CaFe2Ge3 [Cmcm, no. 63] | r2SCAN + SOC | orbital moments (spins along a, Fe): 0.059 μB | orbital moments (spins along c, Fe): 0.061 μB
CrCu2Na2Se4 [C2/m, no. 12] | r2SCAN + SOC | orbital moments (spins along [0.01 0 1], Cr): -0.004 μB | orbital moments (spins along [1 0 0.70], Cr): 0.002 μB
CoIrY [Imma, no. 74] | r2SCAN + SOC | orbital moments (spins along a, Y): -0.010 μB | orbital moments (spins along a, Co): 0.119 μB | orbital moments (spins along a, Ir): 0.059 μB | orbital moments (spins along c, Y): -0.025 μB | orbital moments (spins along c, Ir): 0.047 μB
CuFe2Ti3 [P4/mmm, no. 123] | r2SCAN + SOC | orbital moments (spins along c, Fe): 0.029 μB | orbital moments (spins along a, Fe): 0.028 μB